| Formula | Symmetry | Theory | Remark | Mixing energy relative to BeTi and RuTi in the Pm-3m structure [meV atom⁻¹] |
|---|---|---|---|---|
| BeRu3Ti4 intermetallic | #229 | WC | doubtful: it includes the strain energy of another functional's geometry | 24.95 |